DFT results

| Crystal | Space group | Functional | ν_H | Polycrystalline longitudinal elastic wave velocity v_l [km s⁻¹] | Polycrystalline shear wave velocity [km s⁻¹] | Debye temperature from elastic constants [K] |
|---|---|---|---|---|---|---|
| Ba2Au | Amm2, orthorhombic | DFT (PBEsol) | 0.303 | 2.418 | 1.285 | 123.1 |